| Formula | Space group | Case | Method | Result |
|---|---|---|---|---|
| AlGaCoPd | P4mm, No. 99 | under 4 GPa | PET-OMat-S (machine-learned potential) | volume 13 Å³ per atom |
| NbMo3S7Se | P3m1 | at 4 GPa | PBE+D3(BJ) | lattice constant a 3.165 Å; lattice constant c 23.23 Å; density 5.639 g/cm³; mean distance to the nearest neighbour 2.411 Å; shortest distance from Se to its first shell of neighbours 2.512 Å; longest distance from Se to its first shell of neighbours 2.512 Å |